1. bare TiN(100) surface, reaction Mo(cht)(CO)3 → Mo(cht)(CO)2* + CO* (and then CO leaves to the gas; Mo(cht)(CO)3 = tricarbonyl(cycloheptatriene)molybdenum) at a full inhibitor layer of ethanol (bound by EtOH → C2H5O* + ½ H2; 6.7 per nm²), supercell area of 1.78 nm²: rev-vdW-DF2//r2SCAN+rVV10 (remark: not checked against measurements; a higher saddle may lie on the way; from a constrained structure, not a true saddle) ETS relative to the separated reactants 2.09 eV, transition-state destabilization by the inhibitor (positive if raised), inhibited minus uninhibited surface at their respective best sites 2.67 eV
2. OH-terminated amorphous HfO₂ (6.7 OH nm⁻²), reaction O-H* + Hf(NMe2)4 → O-Hf(NMe2)3* + HNMe2 (Hf(NMe2)4 = tetrakis(dimethylamido)hafnium) at a full inhibitor layer of (3-aminopropyl)triethoxysilane (bound by APTES + H* → SiC7H18NO2* + C2H6O; 1.7 per nm²), less one molecule per cell,, supercell area of 1.19 nm²: rev-vdW-DF2//r2SCAN+rVV10 (remark: not checked against measurements; one patch of a glass that a learned potential made; the reference layer relaxed to a lower form) ETS relative to the separated reactants -0.85 eV, barrier height measured from the adsorbed state 0.35 eV, transition-state destabilization by the inhibitor (positive if raised), inhibited minus uninhibited surface at their respective best sites 0.82 eV, ΔE_rxn (separated reactants → adsorbed products) -1.73 eV, net reaction energy with reactants and products at infinite separation -1.26 eV
3. amorphous MoO₃ with an OH density of 4.1 nm⁻², as a model of native Mo oxide, reaction [C2H3O2]* + MoCl5 → Cl* + [C2H3O2]MoCl4* at a full inhibitor layer of acetic acid (bound by AcOH + OH* → C2H3O2* + H2O; 4.1 per nm²), supercell area of 1.46 nm²: HSE06-D3(BJ)//r2SCAN+rVV10 (remark: not checked against measurements; a structure isn't fully relaxed; from a constrained structure, not a true saddle; one patch of a glass that a learned potential made; the reference layer relaxed to a lower form) ETS relative to the separated reactants 0.01 eV, barrier height measured from the adsorbed state 0.95 eV
4. Cu(111) (clean surface), reaction [C2H4S2]H* + HfCl4 → [C2H4S2]HfCl3* + HCl at a full inhibitor layer of 1,2-ethanedithiol (bound by ethanedithiol → C2H5S2* + ½ H2; 6.1 per nm²), supercell area of 1.48 nm²: rev-vdW-DF2//r2SCAN+rVV10 (remark: not checked against measurements; an unconfirmed saddle) ETS relative to the separated reactants 0.22 eV, barrier height measured from the adsorbed state 0.86 eV